{"formula": "quartz (SiO2)", "sg": "#154", "case": "V_O-Zr_Si pair, charge +1, spin 1/2, about C1 symmetry, nucleus: O with 2 Si at 1.59 to 1.65 Å, 1.59 Å from the atom with the most spin", "xc": "DD-PBE0 on HSE06 geometries", "remark": "this charge is never the stable one", "¹⁷O Fermi contact term [MHz]": -64.6, "anisotropic ¹⁷O hyperfine coupling constant b (A∥ = a + 2b) [MHz]": -12.3, "C_Q(¹⁷O) [MHz]": -5.29, "integrated spin magnetization in the atom's Voronoi volume [electrons]": 0.076}
{"formula": "pristine TiN(100)", "case": "reaction Ru(tmm)(CO)3 → Ru(tmm)(CO)2* + CO* (Ru(tmm)(CO)3 = tricarbonyl(trimethylenemethane)ruthenium) at a full inhibitor layer of CF3COOH (bound by CF3COOH → C2O2F3* + ½ H2; 5.6 per nm²), surface cell area 1.78 nm², p = 10 Pa", "xc": "transition-state theory on rev-vdW-DF2//r2SCAN+rVV10", "remark": "not checked against measurements; from a constrained structure, not a true saddle; with estimated vibrations", "log10 of the reactive sticking coefficient at 250 °C": -63.9}
{"formula": "amorphous 1:2:1 indium-gallium-zinc oxide", "case": "H atom (neighbours Ga at 1.58 Å (which has 3 O); nearest O at 2.45 and 2.64 Å) at an O vacancy holding one H (charge 0; as H on metal; the missing O was bonded to 2 Ga and 1 Zn; nearest metals Ga at 1.6 Å, Zn at 2.1 Å, Ga at 2.3 Å, Ga at 3.1 Å and Zn at 3.1 Å)", "xc": "r²SCAN", "remark": "not checked against measurements; a learned potential made the glass; this form is never the stable one in HSE06", "A_iso(¹H) [MHz]": 40.6, "principal hyperfine parameter A_ii of ¹H (smallest in magnitude) [MHz]": 37.3, "principal hyperfine parameter A_ii of ¹H (second largest in magnitude) [MHz]": 38.7, "A_max(¹H) (hyperfine principal value of largest magnitude) [MHz]": 45.7}
{"formula": "SiC", "sg": "#216", "case": "90° Shockley partials, Burgers vector 1/6⟨112⟩, line along ⟨110⟩, glide plane (111), core structure: glide set, with the single-period reconstruction, dipole array with cores 15 Å apart", "xc": "HSE06 on r2SCAN geometries", "remark": "the same calculation in r2SCAN missed its lab check", "ΔE_core per unit dislocation length, referenced to the structure most stable in r2SCAN, averaged over the C-core and Si-core dislocations [eV/Å]": 0.083}
{"formula": "Si0.5Ge0.5 (001) surface, 2×1 reconstruction, no adsorbates", "case": "reaction Si2H6(g) → Si2H5* + H* (dissociative adsorption) at the two atoms of one dimer (bare Si and bare Si), 2.46 nm² supercell", "xc": "transition-state theory on HSE06-D3(BJ)//r2SCAN+rVV10", "remark": "r2SCAN+rVV10 missed its lab check on barriers; one random arrangement of the alloy", "log₁₀ of the rate of crossing the barrier from the gas, per free site, in s⁻¹, at p = 1 Torr and T = 600 °C": 4.0, "log₁₀ of the rate of crossing the barrier from the gas, per free site, in s⁻¹, at p = 1 Torr and T = 800 °C": 3.7, "log₁₀ of the rate of crossing the barrier from the gas, per free site, in s⁻¹, at p = 1 Torr and T = 1000 °C": 3.4, "log10 of the rate constant in s⁻¹ from the adsorbed state at 400 °C": 9.6, "log10 of the rate constant in s⁻¹ from the adsorbed state at 600 °C": 10.1, "log10 of the rate constant in s⁻¹ from the adsorbed state at 800 °C": 10.5}
{"formula": "rutile SnO2", "case": "P_O", "xc": "DD-RSH-CAM", "remark": "this charge state isn't settled", "closest phosphorus–tin distance, charge state 0 [Å]": 2.32, "magnitude of the P displacement from its lattice site for defect charge 0 [Å]": 0.30, "closest phosphorus–tin distance, charge state -1 [Å]": 2.32, "magnitude of the P displacement from its lattice site for defect charge -1 [Å]": 0.65}
{"formula": "amorphous HfO2 with 6.7×10¹⁴ OH/cm²", "case": "reaction O-H* + HfCp(NMe2)3 → O-Hf(C5H5)(NMe2)2* + HNMe2 (HfCp(NMe2)3 = (cyclopentadienyl)tris(dimethylamido)hafnium) at a full inhibitor layer of butanethiol (bound by BuSH + OH* → C4H9S* + H2O; 3.3 per nm²), surface cell area 1.19 nm², p = 10 Pa", "xc": "transition-state theory on rev-vdW-DF2//r2SCAN+rVV10", "remark": "not checked against measurements; one patch of a glass that a learned potential made; with estimated vibrations", "log10(k/s⁻¹) from the adsorbed state at 250 °C": -1.9}
{"formula": "gas-phase reaction Ir(EtCp)(chd) → Ir(chd) + EtCp", "case": "chd: 1,3-cyclohexadiene", "xc": "a collision-limit estimate on PBE0-D3(BJ)", "remark": "not checked against measurements", "upper limit of log10 k∞ (k∞ in s⁻¹) at 200 °C": -35.8, "upper limit of log10 k∞ (k∞ in s⁻¹) at 300 °C": -25.8, "upper limit of log10 k∞ (k∞ in s⁻¹) at 400 °C": -18.8}
{"formula": "t-ZrO2 (100) slab in vacuum (P42/nmc, 8 cation layers)", "case": "indices for (a, b, c) = (3.6, 3.6, 5.2) Å, 1 HCl(ads) per 37 Å² on each side", "xc": "one-shot HSE06 on r2SCAN+rVV10 orbitals and geometries", "remark": "not checked against measurements", "E_surf (mean of both faces, relative to the crystal and free HCl at 0 K) [J/m²]": 0.5, "E_rel w.r.t. monoclinic P21/c bulk and HCl(g) at 0 K [meV per cation]": 230.2, "polymorph energy of the bulk from which the slab was cut, measured from the monoclinic (P21/c) bulk [meV per cation]": 96.6}
{"formula": "InGaZnO4 (amorphous, low density, 4.75 g/cm³)", "case": "Zn atom (bonded to 4 O at 1.91 to 2.18 Å), quenched, defect-free, sample ID 7", "xc": "LAK on r2SCAN geometries", "remark": "such values missed their lab check; a learned potential made the glass", "nuclear quadrupole coupling constant C_Q of ⁶⁷Zn [MHz]": 26.4}
{"formula": "TaN", "sg": "P-6m2", "case": "free-standing 0.72 nm thick (0001) film, 5 atomic layers, both faces Ta-terminated, with 6.7 O atoms/nm² adsorbed in an ordered layer on the top face", "xc": "r²SCAN", "remark": "a slightly lower magnetic state may exist", "Fermi-level DOS normalized per conductor atom [states/(eV atom)]": 0.526}
{"formula": "borophosphosilicate glass with three B and two P to 14 Si (modelled as Si28B6P4O75)", "case": "reaction P-O + H2O → P-OH + H-O of one molecule with one P-O bond, mean over 3 typical bonds", "xc": "r2SCAN+rVV10", "remark": "barely checked against measurements; the glass is a bond-switching model; probably about 0.2 eV too low, to judge by coupled cluster on molecules; the H passes by way of another atom; includes the molecule's move from another atom, where it may react more easily; at some sites a higher saddle may lie on the way", "E_act with respect to the molecule's most favorable state next to the bond [eV]": 1.86}